| Crystal | Symmetry | System | Theory | Nearest H–Hf separation [angstrom] | Distance from H to the nearest ideal C lattice site (vacant) [angstrom] | H displacement from the center of the nearest Hf vacancy [angstrom] |
|---|---|---|---|---|---|---|
| HfC | Fm-3m | one H atom captured by the Hf monovacancy, H next to 5 Hf, host C displaced off the lattice sites | DFT (r2SCAN) | 2.16 | 0.26 | 2.6 |